## GeSi$_5$ [P3m1], at 3 GPa
PBE results
unit-cell edge length a: 3.856 Å
unit-cell parameter c: 18.85 Å
density ρ: 2.916 g cm⁻³
mean NN distance: 2.348 Å
shortest bond length from Ge to its first coordination sphere: 2.373 Å
d$_{max}$ from Ge to its first coordination shell: 2.395 Å

## CdZn5O6 [P3m1], at 8 GPa
PBE results
unit-cell edge length a: 3.260 Å
unit-cell parameter c: 16.11 Å
density ρ: 5.995 g cm⁻³
mean NN distance: 1.977 Å
shortest bond length from Cd to its first coordination sphere: 2.142 Å
d$_{max}$ from Cd to its first coordination shell: 2.193 Å

## indium(III) phosphide (InP)
PBE results
unit-cell edge length a: 5.959 Å
density ρ: 4.577 g cm⁻³
mean NN distance: 2.580 Å
experimental value: a = 5.868 Å (zinc blende, single crystal, 300 K), density = 4.783 g/cm³ (zincblende)

## ZrTaC$_2$ [Pmm2]
PBE results
unit-cell edge length a: 2.895 Å
unit cell dimension b: 3.150 Å
unit-cell parameter c: 5.516 Å
density ρ: 9.777 g cm⁻³
mean NN distance: 2.281 Å
shortest bond length from Ta to its first coordination sphere: 2.232 Å

## Fe$_3$GaBi [R$\bar{3}$m], -1.6% biaxial strain in the (0001) plane
PBE results
unit-cell edge length a: 5.278 Å
unit-cell parameter c: 18.79 Å
density ρ: 9.806 g cm⁻³
mean NN distance: 2.569 Å
shortest bond length from Bi to its first coordination sphere: 2.681 Å
d$_{max}$ from Bi to its first coordination shell: 3.475 Å

## Ta2O5 [Cmmm], -1% uniaxial strain along [010]
PBE results
unit-cell edge length a: 3.893 Å
unit cell dimension b: 13.02 Å
unit-cell parameter c: 3.891 Å
density ρ: 7.443 g cm⁻³
mean NN distance: 1.947 Å
shortest bond length from Ta to its first coordination sphere: 1.907 Å
experimental value: unstrained Ta2O5 (phase not stated): density = 8.2 g/cm³ (given as specific gravity)

## Cu2SSnTe3Zn [No. 1]
PBEsol results
unit-cell edge length a: 5.902 Å
unit cell dimension b: 5.903 Å
unit-cell parameter c: 7.180 Å
density ρ: 5.882 g cm⁻³
mean NN distance: 2.413 Å
shortest bond length from Cu to its first coordination sphere: 2.253 Å

## HfTiW4 [F-43m]
PBE results
unit-cell edge length a: 7.547 Å
density ρ: 14.86 g cm⁻³
mean NN distance: 2.821 Å
shortest bond length from W to its first coordination sphere: 2.667 Å
d$_{max}$ from W to its first coordination shell: 2.670 Å

## Cd$_2$HgSTe$_2$ [P3m1]
PBEsol results
unit-cell edge length a: 4.432 Å
unit-cell parameter c: 10.90 Å
density ρ: 6.386 g cm⁻³
mean NN distance: 2.673 Å

## lithium indium oxide (LiInO$_2$) [I4$_1$/amd], +2.4% biaxial strain in the (001) plane
PBE results
unit-cell edge length a: 4.480 Å
unit-cell parameter c: 9.165 Å
density ρ: 5.552 g cm⁻³
mean NN distance: 2.190 Å
shortest bond length from Li to its first coordination sphere: 2.243 Å
d$_{max}$ from Li to its first coordination shell: 2.243 Å
experimental value: unstrained LiInO2 (tetragonal, α-LiFeO2 type, I41/amd): a = 4.316, c = 9.347 Å (X-ray diffraction)

## wurtzite AlP [P63mc]
PBEsol results
unit-cell edge length a: 3.862 Å
unit-cell parameter c: 6.340 Å
density ρ: 2.351 g cm⁻³
mean NN distance: 2.367 Å
experimental value: AlP (zincblende, F-43m): density = 2.424 g/cm³ (calculated from crystal structure)

## Sr$_2$HfTiO$_6$ [P4mm], +3% biaxial strain in the (001) plane
PBEsol results
unit-cell edge length a: 5.793 Å
unit-cell parameter c: 4.010 Å
density ρ: 6.139 g cm⁻³
mean NN distance: 2.109 Å
shortest bond length from Sr to its first coordination sphere: 2.739 Å
d$_{max}$ from Sr to its first coordination shell: 3.001 Å